Computed values

| formula | symmetry | case | theory | result |
|---|---|---|---|---|
| ordered Hf0.4Zr0.6N(010) slab | Immm, no. 71 | slab thickness = 6.8 Å | GGA-PBEsol | average nearest-neighbor distance 2.193 Å; geometric slab thickness excluding atomic radii 4.745 Å; smallest interatomic separation 2.121 Å |
| C1 Hf3 N2(110) slab | I4/mmm, no. 139 | slab thickness = 6.9 Å | GGA-PBE | average nearest-neighbor distance 2.225 Å; geometric slab thickness excluding atomic radii 4.770 Å; smallest interatomic separation 2.154 Å |
| PbGeCSi | R3m | (11-20) surface, 7.6 Å film | GGA-PBEsol | average nearest-neighbor distance 2.046 Å; geometric slab thickness excluding atomic radii 6.699 Å; smallest interatomic separation 1.768 Å |
| Cu2 Ni1(111) slab | Fm-3m, no. 225 | slab thickness = 9.5 Å | GGA-PBE | average nearest-neighbor distance 2.344 Å; geometric slab thickness excluding atomic radii 7.363 Å; smallest interatomic separation 2.287 Å |
| As1 Ce1 Ga1 Ni2(100) slab | I4mm, no. 107 | slab thickness = 4.1 Å | GGA-PBEsol | average nearest-neighbor distance 2.365 Å; geometric slab thickness excluding atomic radii 3.141 Å; smallest interatomic separation 2.336 Å |
| Al1 As1 Ga1 N1(11-20) slab | R3m, no. 160 | slab thickness = 3.6 Å | GGA-PBE | average nearest-neighbor distance 1.983 Å; geometric slab thickness excluding atomic radii 2.859 Å; smallest interatomic separation 1.824 Å |
| In1 Te1 | P63/mmc, no. 194 | ultrathin sheet, 1 layer thick | r2SCAN+D3(BJ) | average nearest-neighbor distance 2.815 Å; thickness between the outermost atoms 5.549 Å; unit-cell parameter a 4.311 Å |
| gupeiite (Fe3Si) | - | (110) surface, slab thickness = 9.9 Å | GGA-PBE | average nearest-neighbor distance 2.414 Å; geometric slab thickness excluding atomic radii 7.994 Å; smallest interatomic separation 2.401 Å |
| α-cristobalite-like CO2(100) slab | P41212, no. 92 | slab thickness = 4.0 Å | r²SCAN | average nearest-neighbor distance 1.243 Å; geometric slab thickness excluding atomic radii 4.763 Å; smallest interatomic separation 1.185 Å |
| Cd2 Se4 Te1 Zn3(100) slab | Imm2, no. 44 | slab thickness = 8.5 Å | GGA-PBE | average nearest-neighbor distance 2.518 Å; geometric slab thickness excluding atomic radii 7.141 Å; smallest interatomic separation 2.429 Å |
| Al1 As1 In2 Sb2(11-20) slab | P3m1, no. 156 | slab thickness = 4.5 Å | GGA-PBE | average nearest-neighbor distance 2.642 Å; geometric slab thickness excluding atomic radii 3.200 Å; smallest interatomic separation 2.430 Å |
| Mo1 Se2 Te2 W1 | Pm, no. 6 | ultrathin sheet, 1 layer thick | PBE+D3(BJ) | average nearest-neighbor distance 2.593 Å; thickness between the outermost atoms 3.778 Å; unit-cell parameter a 3.387 Å; lattice constant b 5.844 Å |